First-principles data

| compound | symmetry | case | method | remark | result |
|---|---|---|---|---|---|
| Fe3InSn2 | P6/mmm | (10-10) surface | r2SCAN meta-GGA | on (10−10), C next to Fe, O to Fe and In | CO<sub>2</sub> dissociation barrier starting from the gas-phase molecule at the r2SCAN level 0.564 eV; CO<sub>2</sub> dissociation TS energy (r2SCAN) 0.56 eV |
| zinc-blende GaSb (110) surface | No. 216 | - | r2SCAN meta-GGA | on (110), next to Ga | CO<sub>2</sub> dissociation barrier starting from the gas-phase molecule at the r2SCAN level 1.953 eV |
| La<sub>2</sub>MgSi<sub>2</sub> (110) surface | No. 127 | - | r2SCAN meta-GGA | on (110), with the saddle 2.26 eV below the gas | CO<sub>2</sub> dissociation barrier starting from the gas-phase molecule at the r2SCAN level 0.00 eV |
| MnCo7 | P-6m2 | (0001) surface | r2SCAN meta-GGA | on the MnCo3 side of (0001), nearest to Mn | CO<sub>2</sub> dissociation barrier starting from the gas-phase molecule at the r2SCAN level 0.045 eV |
| D022-TiGa<sub>3</sub> (112) surface | No. 139 | - | r2SCAN meta-GGA | on (112), C next to Ga, O to Ti | CO<sub>2</sub> dissociation barrier starting from the gas-phase molecule at the r2SCAN level 0.059 eV; E<sub>a</sub>(CO<sub>2</sub>* dissociation, r2SCAN) 0.53 eV; CO<sub>2</sub> dissociation TS energy (r2SCAN) 0.06 eV; CO<sub>2</sub> dissociated-state energy with the fragments next to each other (r2SCAN meta-GGA) -0.07 eV |
| SmGaSb<sub>2</sub> (131) surface | No. 20 | - | r2SCAN meta-GGA | on the Ga side of (131), C nearest to Ga, O to Sm | CO<sub>2</sub> dissociation barrier starting from the gas-phase molecule at the r2SCAN level 0.136 eV |
| epsilon-Cu<sub>15</sub>Si<sub>4</sub> (111) surface | - | - | r2SCAN meta-GGA | on the Cu6Si side of (111), C next to Cu, O to Si | CO<sub>2</sub> dissociation barrier starting from the gas-phase molecule at the r2SCAN level 0.694 eV |
| Ba2MgCu2 | R-3m | (0001) surface | r2SCAN meta-GGA | on (0001), with the saddle 1.74 eV below the gas | CO<sub>2</sub> dissociation barrier starting from the gas-phase molecule at the r2SCAN level 0.00 eV |
| LiCuIn<sub>4</sub> (110) surface | No. 97 | - | r2SCAN meta-GGA | on the second side of (110), C next to Cu, O to In and Li | CO<sub>2</sub> dissociation barrier starting from the gas-phase molecule at the r2SCAN level 0.465 eV; E<sub>a</sub>(CO<sub>2</sub>* dissociation, r2SCAN) 1.17 eV; CO<sub>2</sub> dissociation TS energy (r2SCAN) 0.47 eV; CO<sub>2</sub> dissociated-state energy with the fragments next to each other (r2SCAN meta-GGA) 0.34 eV |
| Ti<sub>6</sub>InBi (001) surface | No. 38 | - | r2SCAN meta-GGA | on the Bi side of (001), with the saddle 2.84 eV below the gas | CO<sub>2</sub> dissociation barrier starting from the gas-phase molecule at the r2SCAN level 0.00 eV |
| Pd<sub>4</sub>Cu<sub>3</sub>Si (100) surface | No. 139 | - | r2SCAN meta-GGA | on (100), nearest to Pd and Si | CO<sub>2</sub> dissociation barrier starting from the gas-phase molecule at the r2SCAN level 0.676 eV; CO<sub>2</sub> dissociated-state energy with the fragments next to each other (r2SCAN meta-GGA) -0.45 eV |
| SrCu<sub>9</sub>Si<sub>4</sub> (001) surface | No. 140 | - | r2SCAN meta-GGA | on (001), C next to Cu and Sr, O to Cu and Si | CO<sub>2</sub> dissociation barrier starting from the gas-phase molecule at the r2SCAN level 0.063 eV |
| fcc Ir | Fm-3m | (111) surface | r2SCAN meta-GGA | on (111) | CO<sub>2</sub> dissociation barrier starting from the gas-phase molecule at the r2SCAN level 0.658 eV; E<sub>a</sub>(CO<sub>2</sub>* dissociation, r2SCAN) 0.75 eV; CO<sub>2</sub> dissociation TS energy (r2SCAN) 0.66 eV; CO<sub>2</sub> dissociated-state energy with the fragments next to each other (r2SCAN meta-GGA) -0.82 eV |
| Sm<sub>2</sub>Cd<sub>7</sub> (0001) surface | No. 164 | - | r2SCAN meta-GGA | on (0001), C next to Cd, O to Cd and Sm | CO<sub>2</sub> dissociation barrier starting from the gas-phase molecule at the r2SCAN level 0.683 eV; E<sub>a</sub>(CO<sub>2</sub>* dissociation, r2SCAN) 0.76 eV; CO<sub>2</sub> dissociation TS energy (r2SCAN) 0.68 eV; CO<sub>2</sub> dissociated-state energy with the fragments next to each other (r2SCAN meta-GGA) 0.44 eV |